{"compound": "orthorhombic V3(PO4)2", "space_group": "Cmce", "method": "r2SCAN+U", "bulk modulus [GPa]": 154}
{"compound": "tetragonal Cr2GaGe", "space_group": "P4/nmm", "method": "DFT-r2SCAN", "largest atomic moment [μB]": 3.24, "magnetisation [T]": 0.06, "size of the spin polarisation at Fermi level [%]": 25}
{"compound": "orthorhombic TbTiVN4", "space_group": "Pnma", "method": "DFT-r2SCAN", "volume [Å³/atom]": 12.1}
{"compound": "RuInAs2", "space_group": "Cmmm", "method": "r2SCAN+rVV10", "volume [Å³/atom]": 19.5}
{"compound": "monoclinic Mo2Se5", "space_group": "C2/m", "method": "r2SCAN+rVV10", "volume [Å³/atom]": 22.2}
{"compound": "CoAsO4", "space_group": "I41md", "method": "r2SCANh", "computed band gap [eV]": 2.73}
{"compound": "monoclinic Mg4VO5", "space_group": "C2/c", "method": "r2SCAN+U", "volume [Å³/atom]": 9.5}
{"compound": "monoclinic Ga2SbAs3", "space_group": "Cm", "method": "r2SCAN+rVV10", "formation energy [eV/atom]": -0.22}
{"compound": "BaNi2O3", "space_group": "I41/amd", "method": "r2SCAN+U", "formation energy [eV/atom]": -1.62}
{"compound": "orthorhombic NiCuAuSe", "space_group": "Pmm2", "method": "r2SCAN+rVV10", "volume [Å³/atom]": 15.1}
{"compound": "monoclinic YBeH2BO5", "space_group": "P21", "method": "a learned potential, on a structure that the potential relaxed and DFT didn't", "volume by a learned potential, on a structure that it relaxed and DFT didn't [Å³ per atom]": 8.20, "formation energy by a learned potential, on a structure that it relaxed and DFT didn't [eV per atom]": -2.686, "energy above rivals by a learned potential, on a structure that it relaxed and DFT didn't [meV per atom]": 41}
{"compound": "orthorhombic LaAl2PBr6", "space_group": "Ccce", "method": "r2SCAN+rVV10", "net magnetic moment [μB/atom]": 0.00}